Relaxed structures from a DFT study of S on Ru's site at the I1 stacking fault on (0001) in Ru (P63/mmc)

They can include metastable forms and reference structures, such as a clean host or a free molecule. Learned potentials proposed many of the starting structures, and made any amorphous part.

A guest at one site (Ru131S), relaxed in r2SCAN:
132
Lattice="8.1128 -4.6839 0 0 9.3679 0 -1.3521 0.7807 23.4827" pbc="T T T"
S 0.353 -0.204 0.249
Ru 6.77 -3.909 2.096
Ru 2.718 -1.569 2.12
Ru 5.413 -1.572 2.106
Ru 1.386 0.796 2.127
Ru 4.075 0.776 2.114
Ru 6.773 0.776 2.114
Ru 0 3.122 2.101
Ru 2.714 3.114 2.114
Ru 5.409 3.123 2.101
Ru 1.365 5.451 2.114
Ru 4.068 5.466 2.106
Ru 0.004 7.769 2.127
Ru 6.771 -2.351 4.237
Ru 4.064 -2.347 4.247
Ru 0.005 -0.003 4.237
Ru 4.062 2.339 4.246
Ru 0.005 4.68 4.246
Ru 5.421 4.679 4.237
Ru 2.717 -0.006 4.257
Ru 5.418 -0.005 4.251
Ru 1.357 2.347 4.26
Ru 6.758 2.335 4.26
Ru 2.713 4.677 4.251
Ru 1.363 7.017 4.257
Ru 6.766 -3.907 6.38
Ru 2.712 -1.566 6.38
Ru 5.417 -1.567 6.376
Ru 1.357 0.778 6.379
Ru 4.064 0.778 6.38
Ru 6.766 0.775 6.38
Ru 0.003 3.117 6.375
Ru 2.712 3.121 6.38
Ru 5.415 3.123 6.375
Ru 1.358 5.459 6.38
Ru 4.065 5.46 6.376
Ru 0.004 7.803 6.379
Ru 4.058 -2.343 8.485
Ru 6.765 -2.345 8.484
Ru 0.004 -0.003 8.477
Ru 2.708 -0.001 8.483
Ru 5.412 -0.003 8.483
Ru 1.355 2.342 8.487
Ru 4.061 2.34 8.485
Ru 6.762 2.339 8.487
Ru 0.004 4.68 8.485
Ru 2.709 4.682 8.483
Ru 5.413 4.682 8.484
Ru 1.355 7.023 8.483
Ru 6.759 -3.902 10.664
Ru 2.705 -1.562 10.654
Ru 5.405 -1.562 10.651
Ru 1.349 0.785 10.652
Ru 4.051 0.783 10.654
Ru 6.758 0.786 10.652
Ru 0.002 3.122 10.654
Ru 2.698 3.122 10.652
Ru 5.41 3.121 10.654
Ru 1.348 5.468 10.654
Ru 4.055 5.468 10.651
Ru -0.006 7.807 10.652
Ru 5.403 -3.119 12.82
Ru 1.343 -0.775 12.823
Ru 4.048 -0.776 12.823
Ru 6.752 -0.775 12.824
Ru -0.008 1.567 12.819
Ru 2.695 1.566 12.824
Ru 5.4 1.566 12.823
Ru 1.344 3.908 12.823
Ru 4.047 3.908 12.824
Ru 6.752 3.907 12.819
Ru 2.695 6.25 12.823
Ru -0.009 6.251 12.824
Ru 6.75 -3.898 14.938
Ru 2.69 -1.553 14.927
Ru 5.397 -1.556 14.923
Ru 1.34 0.787 14.925
Ru 4.045 0.787 14.93
Ru 6.75 0.785 14.928
Ru -0.013 3.129 14.925
Ru 2.695 3.129 14.928
Ru 5.396 3.131 14.925
Ru 1.341 5.471 14.93
Ru 4.046 5.471 14.923
Ru -0.012 7.814 14.925
Ru 5.395 -3.115 17.06
Ru 1.335 -0.771 17.068
Ru 4.043 -0.773 17.057
Ru 6.748 -0.776 17.069
Ru -0.013 1.569 17.059
Ru 2.69 1.57 17.059
Ru 5.395 1.569 17.056
Ru 1.339 3.911 17.056
Ru 4.046 3.911 17.069
Ru 6.747 3.911 17.059
Ru -0.015 6.253 17.059
Ru 2.691 6.252 17.057
Ru 6.741 -3.892 19.215
Ru 2.686 -1.551 19.198
Ru 5.391 -1.551 19.194
Ru 1.336 0.791 19.197
Ru 4.042 0.791 19.193
Ru 6.743 0.787 19.2
Ru -0.014 3.129 19.202
Ru 2.69 3.134 19.2
Ru 5.396 3.131 19.202
Ru 1.336 5.471 19.193
Ru 4.038 5.474 19.194
Ru -0.017 7.815 19.197
Ru 5.395 -3.115 21.301
Ru 1.334 -0.771 21.316
Ru 4.038 -0.772 21.319
Ru 6.747 -0.78 21.329
Ru -0.031 1.574 21.312
Ru 2.702 1.566 21.322
Ru 5.398 1.563 21.318
Ru 1.345 3.911 21.318
Ru 4.049 3.915 21.329
Ru 6.733 3.923 21.312
Ru -0.006 6.245 21.322
Ru 2.687 6.257 21.319
Ru 5.392 -1.539 23.444
Ru 4.028 5.467 23.444
Ru 2.7 -1.559 23.454
Ru 1.386 0.777 23.453
Ru 4.082 0.773 23.458
Ru 6.757 0.792 23.454
Ru 2.692 3.12 23.454
Ru 5.361 3.092 23.454
Ru 0.002 3.179 23.454
Ru 1.371 5.445 23.458
Ru 0.02 7.778 23.453

A guest at one site (Ru131S), relaxed in r2SCAN:
132
Lattice="8.1128 -4.6839 0 0 9.3679 0 -1.3521 0.7807 23.4827" pbc="T T T"
Ru 5.407 -1.561 2.105
Ru 4.108 0.795 2.109
Ru 6.798 0.777 2.107
Ru -0.026 3.15 2.096
Ru 2.718 3.134 2.1
Ru 5.417 3.12 2.105
Ru 4.078 5.433 2.107
Ru 1.358 5.458 2.105
Ru 6.724 5.473 2.096
Ru -0.003 7.788 2.1
Ru 2.718 7.754 2.109
S 1.701 0.579 2.308
Ru 6.77 -2.348 4.239
Ru 0.008 -0.003 4.244
Ru 1.358 2.336 4.244
Ru 2.761 -0.033 4.296
Ru 5.43 -0.005 4.255
Ru 4.064 2.344 4.254
Ru 6.769 2.333 4.252
Ru 0.022 4.675 4.254
Ru 2.716 4.681 4.252
Ru 5.427 4.669 4.254
Ru 1.353 7.018 4.254
Ru 4.072 7.009 4.255
Ru 6.776 -3.909 6.376
Ru 5.423 -1.57 6.381
Ru 1.364 0.773 6.371
Ru 4.082 0.78 6.401
Ru 6.778 0.77 6.387
Ru 0.012 3.111 6.376
Ru 2.715 3.109 6.382
Ru 5.421 3.117 6.381
Ru 1.363 5.457 6.381
Ru 4.074 5.454 6.387
Ru 0.017 7.803 6.382
Ru 2.717 7.784 6.401
Ru 4.07 -2.35 8.491
Ru 6.775 -2.35 8.481
Ru 0.009 -0.006 8.489
Ru 2.716 -0.007 8.488
Ru 5.422 -0.009 8.491
Ru 1.361 2.337 8.489
Ru 4.066 2.34 8.486
Ru 6.773 2.337 8.487
Ru 0.013 4.674 8.488
Ru 2.715 4.675 8.487
Ru 5.423 4.678 8.488
Ru 1.359 7.018 8.486
Ru 1.362 0.775 10.641
Ru 2.709 -1.562 10.659
Ru 5.418 -1.567 10.663
Ru 4.059 0.776 10.659
Ru 6.767 0.778 10.653
Ru 0.006 3.123 10.661
Ru 2.709 3.115 10.662
Ru 5.414 3.122 10.657
Ru 1.355 5.46 10.657
Ru 4.062 5.46 10.653
Ru 6.763 5.459 10.661
Ru 0.009 7.805 10.662
Ru 4.057 -0.781 12.825
Ru 6.761 -0.78 12.826
Ru 0.002 1.56 12.831
Ru 2.703 1.563 12.826
Ru 5.408 1.56 12.827
Ru 1.353 3.904 12.825
Ru 4.054 3.903 12.827
Ru 6.76 3.902 12.825
Ru -0.001 6.247 12.827
Ru 2.705 6.246 12.827
Ru 5.408 6.244 12.826
Ru 1.35 8.587 12.826
Ru 6.759 -3.901 14.929
Ru 2.7 -1.559 14.933
Ru 5.405 -1.56 14.933
Ru 1.348 0.783 14.928
Ru 4.052 0.783 14.933
Ru 6.757 0.782 14.932
Ru -0.003 3.123 14.929
Ru 2.7 3.123 14.934
Ru 5.405 3.123 14.932
Ru 1.349 5.467 14.932
Ru 4.053 5.467 14.932
Ru -0.002 7.809 14.934
Ru 5.403 -3.12 17.06
Ru 1.346 -0.777 17.061
Ru 4.053 -0.779 17.062
Ru 6.756 -0.778 17.06
Ru -0.004 1.564 17.078
Ru 2.697 1.564 17.061
Ru 5.403 1.564 17.067
Ru 1.347 3.906 17.059
Ru 4.049 3.906 17.063
Ru 6.755 3.906 17.059
Ru -0.006 6.25 17.063
Ru 2.699 6.248 17.067
Ru 6.753 -3.897 19.201
Ru 2.696 -1.556 19.2
Ru 5.4 -1.557 19.212
Ru 1.345 0.785 19.202
Ru 4.048 0.785 19.2
Ru 6.753 0.785 19.2
Ru -0.009 3.126 19.201
Ru 2.694 3.124 19.211
Ru 5.4 3.127 19.199
Ru 1.344 5.469 19.199
Ru 4.049 5.469 19.2
Ru -0.007 7.814 19.211
Ru 1.347 -0.777 21.33
Ru 4.051 -0.778 21.335
Ru 6.758 -0.776 21.33
Ru -0.008 1.566 21.345
Ru 2.699 1.564 21.33
Ru 5.404 1.562 21.326
Ru 1.346 3.906 21.324
Ru 4.049 3.906 21.33
Ru 6.755 3.907 21.324
Ru -0.006 6.25 21.33
Ru 2.701 6.249 21.326
Ru 5.402 6.245 21.33
Ru 6.75 -3.888 23.436
Ru 1.34 0.787 23.444
Ru -0.019 3.124 23.436
Ru -1.35 5.472 23.449
Ru 4.051 5.458 23.449
Ru 5.409 -1.562 23.46
Ru 4.061 0.784 23.456
Ru 2.694 3.124 23.453
Ru 5.402 3.12 23.452
Ru 1.351 5.471 23.452
Ru -0.007 7.814 23.453
Ru 2.703 7.801 23.456

A guest at one site (Ru131S), relaxed in r2SCAN:
132
Lattice="8.1128 -4.6839 0 0 9.3679 0 -1.3521 0.7807 23.4827" pbc="T T T"
Ru 2.716 -1.567 2.096
Ru 5.419 -1.568 2.097
Ru 1.362 0.774 2.111
Ru 4.066 0.772 2.096
Ru 6.77 0.774 2.091
Ru 0.013 3.119 2.095
Ru 2.711 3.119 2.094
Ru 5.417 3.116 2.097
Ru 1.362 5.46 2.097
Ru 4.067 5.459 2.091
Ru 6.769 5.455 2.095
Ru 0.006 7.802 2.094
Ru 4.071 -2.35 4.229
Ru 6.776 -2.352 4.235
Ru 0.019 -0.004 4.201
Ru 2.703 0 4.205
Ru 5.423 -0.009 4.229
Ru 1.364 2.326 4.201
Ru 4.058 2.333 4.235
Ru 6.764 2.333 4.229
Ru 0.009 4.684 4.229
Ru 2.714 4.684 4.229
Ru 5.412 4.675 4.229
Ru 1.36 7.028 4.235
Ru 5.414 -1.565 6.363
Ru 4.096 0.783 6.357
Ru 6.767 0.775 6.373
Ru -0.01 3.136 6.356
Ru 2.734 3.137 6.357
Ru 5.421 3.12 6.364
Ru 1.361 5.454 6.364
Ru 4.064 5.461 6.373
Ru 6.743 5.466 6.356
Ru 0.001 7.772 6.357
Ru 2.721 7.77 6.357
S 1.33 0.793 6.85
Ru 4.066 -2.341 8.484
Ru 6.76 -2.342 8.475
Ru 2.743 -0.023 8.502
Ru 5.412 -0.01 8.484
Ru 4.07 2.342 8.472
Ru 6.762 2.341 8.484
Ru 1.358 2.389 8.513
Ru 0.009 4.683 8.485
Ru 2.705 4.682 8.484
Ru 5.414 4.676 8.485
Ru 1.358 7.013 8.472
Ru -0.038 9.338 8.513
Ru 1.35 0.782 10.647
Ru 6.757 -3.896 10.667
Ru 5.417 -1.567 10.653
Ru 4.06 0.789 10.661
Ru 6.761 0.782 10.661
Ru -0.009 3.121 10.667
Ru 2.718 3.122 10.666
Ru 5.404 3.117 10.652
Ru 1.354 5.471 10.652
Ru 4.054 5.462 10.661
Ru 0.007 7.794 10.666
Ru 2.698 7.798 10.661
Ru 4.055 -0.78 12.821
Ru 6.757 -0.778 12.825
Ru -0.005 1.564 12.825
Ru 2.703 1.563 12.824
Ru 5.404 1.563 12.826
Ru 1.351 3.905 12.822
Ru 4.054 3.905 12.825
Ru 6.758 3.902 12.822
Ru -0.003 6.245 12.825
Ru 2.7 6.248 12.826
Ru 5.404 6.246 12.825
Ru 1.349 8.587 12.824
Ru 6.757 -3.901 14.929
Ru 2.7 -1.558 14.929
Ru 5.406 -1.56 14.929
Ru 1.346 0.784 14.925
Ru 4.051 0.782 14.929
Ru 6.756 0.783 14.932
Ru -0.004 3.123 14.929
Ru 2.699 3.124 14.93
Ru 5.404 3.124 14.929
Ru 1.348 5.467 14.929
Ru 4.051 5.466 14.932
Ru -0.004 7.809 14.93
Ru 5.404 -3.12 17.06
Ru 1.347 -0.778 17.06
Ru 4.053 -0.779 17.06
Ru 6.756 -0.779 17.06
Ru -0.002 1.562 17.069
Ru 2.699 1.563 17.06
Ru 5.405 1.562 17.061
Ru 1.348 3.905 17.06
Ru 4.051 3.905 17.061
Ru 6.756 3.905 17.06
Ru -0.005 6.249 17.061
Ru 2.701 6.247 17.061
Ru 6.756 -3.901 19.195
Ru 5.404 -1.559 19.198
Ru 1.348 0.783 19.195
Ru 4.051 0.784 19.197
Ru 6.756 0.783 19.198
Ru -0.005 3.124 19.195
Ru 2.7 3.125 19.2
Ru 5.403 3.125 19.196
Ru 1.347 5.467 19.196
Ru 4.052 5.466 19.198
Ru -0.005 7.808 19.2
Ru 2.698 7.809 19.197
Ru 1.351 -0.78 21.32
Ru 4.058 -0.783 21.325
Ru 6.761 -0.781 21.32
Ru 0.001 1.56 21.334
Ru 2.703 1.561 21.32
Ru 5.408 1.561 21.326
Ru 1.353 3.902 21.321
Ru 4.054 3.902 21.324
Ru 6.761 3.902 21.321
Ru 0 6.247 21.324
Ru 2.704 6.245 21.326
Ru 5.409 6.244 21.32
Ru -1.348 0.779 23.449
Ru 1.356 0.778 23.45
Ru 4.061 0.778 23.448
Ru 0.003 3.119 23.449
Ru 5.412 3.119 23.447
Ru -1.348 5.461 23.448
Ru 1.357 5.462 23.447
Ru 4.061 5.462 23.448
Ru 2.708 7.803 23.448
Ru 5.416 -1.566 23.459
Ru 2.707 3.116 23.46
Ru 0.006 7.807 23.46

A guest at one site (Ru131S), relaxed in r2SCAN:
132
Lattice="8.1128 -4.6839 0 0 9.3679 0 -1.3521 0.7807 23.4827" pbc="T T T"
Ru 6.777 -3.908 2.117
Ru 2.716 -1.564 2.102
Ru 5.421 -1.565 2.106
Ru 1.365 0.777 2.111
Ru 4.066 0.777 2.116
Ru 6.773 0.775 2.104
Ru 0.011 3.12 2.111
Ru 2.715 3.118 2.107
Ru 5.419 3.119 2.103
Ru 1.366 5.458 2.116
Ru 4.068 5.46 2.104
Ru 0.012 7.803 2.104
Ru 4.062 -2.346 4.24
Ru 6.77 -2.345 4.239
Ru 0.012 -0.004 4.241
Ru 2.716 -0.004 4.246
Ru 5.418 -0.001 4.246
Ru 4.069 2.337 4.24
Ru 6.77 2.335 4.24
Ru 0.012 4.681 4.242
Ru 2.715 4.681 4.238
Ru 5.42 4.681 4.247
Ru 1.364 7.022 4.247
Ru 1.367 2.338 4.266
Ru 6.771 -3.907 6.361
Ru 2.713 -1.567 6.368
Ru 5.406 -1.568 6.369
Ru 1.367 0.785 6.386
Ru 4.063 0.786 6.379
Ru 6.77 0.775 6.366
Ru 0.02 3.124 6.375
Ru 2.723 3.128 6.359
Ru 5.42 3.119 6.372
Ru 1.369 5.453 6.378
Ru 4.068 5.463 6.37
Ru 0.001 7.792 6.37
Ru 6.72 -2.356 8.489
Ru 2.76 -0.038 8.494
Ru 5.424 -0.012 8.479
S 0.947 2.09 8.522
Ru 4.081 2.341 8.488
Ru 6.741 2.304 8.482
Ru 0.005 4.735 8.49
Ru 2.725 4.696 8.485
Ru 5.416 4.678 8.481
Ru 1.36 7.029 8.48
Ru 4.026 7.013 8.484
Ru -0.029 9.32 8.49
Ru 1.368 5.449 10.647
Ru 5.411 -1.555 10.662
Ru 1.362 0.733 10.675
Ru 4.057 0.792 10.65
Ru 6.76 0.765 10.665
Ru -0.022 3.145 10.682
Ru 5.409 3.132 10.662
Ru 2.771 3.162 10.704
Ru 4.068 5.455 10.66
Ru 6.765 5.46 10.676
Ru 0.008 7.802 10.661
Ru 2.696 7.81 10.668
Ru 1.352 -0.775 12.803
Ru 4.057 -0.779 12.831
Ru 6.769 -0.784 12.802
Ru 0.002 1.561 12.83
Ru 2.704 1.563 12.824
Ru 5.411 1.557 12.833
Ru 1.355 3.903 12.825
Ru 4.049 3.898 12.808
Ru 6.761 3.902 12.833
Ru 0.002 6.246 12.832
Ru 2.703 6.248 12.834
Ru 5.407 6.243 12.832
Ru 6.763 -3.901 14.929
Ru 2.701 -1.559 14.934
Ru 5.41 -1.561 14.93
Ru 1.353 0.784 14.939
Ru 4.052 0.783 14.927
Ru 6.763 0.779 14.932
Ru -0.001 3.123 14.942
Ru 2.702 3.121 14.946
Ru 5.406 3.125 14.933
Ru 1.35 5.461 14.927
Ru 4.056 5.464 14.932
Ru 0.001 7.807 14.933
Ru 5.407 -3.122 17.067
Ru 1.35 -0.78 17.062
Ru 4.056 -0.779 17.067
Ru 6.76 -0.78 17.065
Ru -0.003 1.561 17.07
Ru 2.705 1.561 17.071
Ru 5.407 1.561 17.067
Ru 1.35 3.907 17.068
Ru 4.056 3.905 17.064
Ru 6.758 3.904 17.065
Ru -0.001 6.247 17.07
Ru 2.702 6.247 17.068
Ru 2.702 -1.559 19.207
Ru 5.407 -1.56 19.204
Ru 1.35 0.782 19.205
Ru 4.053 0.783 19.199
Ru 6.759 0.783 19.205
Ru -0.001 3.125 19.21
Ru 2.702 3.124 19.207
Ru 5.406 3.125 19.206
Ru 1.35 5.468 19.2
Ru 4.055 5.466 19.204
Ru 6.757 5.465 19.201
Ru -0.002 7.808 19.205
Ru 5.413 -3.123 21.334
Ru 1.355 -0.78 21.33
Ru 4.059 -0.78 21.335
Ru 6.765 -0.781 21.328
Ru 0.002 1.56 21.333
Ru 2.708 1.561 21.336
Ru 5.411 1.56 21.334
Ru 1.355 3.904 21.33
Ru 4.058 3.903 21.331
Ru 6.763 3.905 21.334
Ru 0.003 6.244 21.335
Ru 2.705 6.245 21.335
Ru 2.712 -1.564 23.463
Ru 5.417 -1.564 23.459
Ru -1.346 0.78 23.458
Ru 1.359 0.78 23.459
Ru 4.061 0.78 23.459
Ru 0.006 3.12 23.474
Ru 2.71 3.12 23.461
Ru 5.416 3.121 23.462
Ru -1.343 5.461 23.458
Ru 1.358 5.462 23.457
Ru 4.066 5.464 23.46
Ru 0.007 7.803 23.46

A guest at one site (Ru131S), relaxed in r2SCAN:
132
Lattice="8.1128 -4.6839 0 0 9.3679 0 -1.3521 0.7807 23.4827" pbc="T T T"
Ru 6.767 -3.908 2.107
Ru 5.417 -1.567 2.107
Ru 1.358 0.778 2.118
Ru 4.063 0.778 2.105
Ru 6.767 0.777 2.111
Ru 0.007 3.118 2.107
Ru 2.711 3.119 2.105
Ru 5.413 3.118 2.108
Ru 1.358 5.462 2.108
Ru 4.062 5.46 2.111
Ru 0.007 7.802 2.104
Ru 2.709 7.802 2.105
Ru 4.061 -2.344 4.244
Ru 2.709 -0.005 4.242
Ru 5.412 -0.005 4.245
Ru 1.357 2.338 4.245
Ru 6.767 2.339 4.245
Ru 0.007 4.681 4.244
Ru 2.709 4.681 4.245
Ru 5.415 4.679 4.245
Ru 0.006 9.363 4.244
Ru 6.766 -2.346 4.253
Ru 4.06 2.337 4.255
Ru 1.357 7.023 4.257
Ru 6.771 -3.91 6.378
Ru 2.71 -1.56 6.383
Ru 5.416 -1.569 6.378
Ru 1.359 0.773 6.383
Ru 4.057 0.772 6.38
Ru 6.768 0.778 6.373
Ru 0.008 3.117 6.375
Ru 2.705 3.118 6.375
Ru 5.41 3.114 6.378
Ru 1.357 5.464 6.382
Ru 4.06 5.463 6.373
Ru 0.004 7.81 6.381
Ru 6.771 -2.356 8.485
Ru 4.065 -2.342 8.478
Ru 2.697 -0.01 8.486
Ru 5.42 -0.006 8.478
Ru 1.357 2.33 8.482
Ru 4.055 2.329 8.484
Ru 6.762 2.341 8.477
Ru 0 4.682 8.479
Ru 2.714 4.684 8.48
Ru 5.408 4.678 8.475
Ru 1.355 7.03 8.496
Ru 0.013 9.356 8.486
Ru 4.143 0.764 10.648
Ru -0.046 3.193 10.65
Ru 6.675 5.445 10.645
Ru 5.408 -1.567 10.656
Ru 6.741 0.837 10.655
Ru 5.411 3.113 10.656
Ru 2.752 3.198 10.652
Ru 1.353 5.47 10.657
Ru 4.074 5.523 10.656
Ru -0.031 7.738 10.655
Ru 2.732 7.741 10.658
S 1.351 1.282 10.802
Ru 5.41 -3.118 12.832
Ru 4.045 -0.779 12.817
Ru 6.755 -0.772 12.834
Ru -0.005 1.559 12.824
Ru 2.703 1.561 12.819
Ru 5.397 1.565 12.833
Ru 1.348 3.91 12.836
Ru 4.054 3.913 12.835
Ru 6.764 3.904 12.817
Ru -0.004 6.245 12.834
Ru 2.698 6.247 12.834
Ru 1.347 8.579 12.827
Ru 2.697 -1.555 14.931
Ru 5.4 -1.559 14.933
Ru 1.347 0.779 14.931
Ru 4.05 0.781 14.94
Ru 6.752 0.785 14.938
Ru -0.008 3.123 14.939
Ru 2.701 3.121 14.94
Ru 5.407 3.126 14.932
Ru 1.347 5.463 14.936
Ru 4.054 5.47 14.938
Ru 6.756 5.466 14.938
Ru -0.001 7.812 14.931
Ru 5.404 -3.12 17.068
Ru 1.347 -0.779 17.069
Ru 4.051 -0.781 17.063
Ru 6.755 -0.78 17.068
Ru -0.007 1.561 17.068
Ru 2.7 1.562 17.067
Ru 5.402 1.564 17.069
Ru 1.348 3.905 17.058
Ru 4.053 3.905 17.068
Ru 6.756 3.903 17.059
Ru -0.004 6.249 17.066
Ru 2.698 6.249 17.067
Ru 6.755 -3.901 19.207
Ru 2.698 -1.558 19.204
Ru 5.401 -1.557 19.206
Ru 1.347 0.784 19.195
Ru 4.049 0.784 19.206
Ru 6.755 0.784 19.201
Ru -0.005 3.126 19.205
Ru 2.698 3.127 19.206
Ru 5.405 3.127 19.206
Ru 1.346 5.465 19.205
Ru 4.05 5.467 19.202
Ru -0.007 7.81 19.207
Ru 5.407 -3.122 21.332
Ru 1.351 -0.779 21.337
Ru 4.055 -0.78 21.334
Ru 6.76 -0.78 21.332
Ru 0 1.562 21.336
Ru 2.702 1.562 21.336
Ru 5.406 1.562 21.335
Ru 1.351 3.904 21.334
Ru 4.054 3.903 21.334
Ru 6.76 3.905 21.333
Ru -0.002 6.247 21.332
Ru 2.703 6.247 21.334
Ru 2.706 -1.562 23.464
Ru 5.411 -1.562 23.462
Ru -1.35 0.78 23.46
Ru 1.353 0.78 23.461
Ru 4.059 0.78 23.464
Ru 0.002 3.122 23.46
Ru 2.706 3.122 23.463
Ru 5.412 3.122 23.463
Ru -1.351 5.462 23.46
Ru 1.354 5.462 23.463
Ru 4.059 5.464 23.461
Ru 0.002 7.806 23.463
